Simulation summary

ordered InAs<sub>0.5</sub>P<sub>0.5</sub> in #123 by PBEsol => mean atomic volume 21 Å³ per atom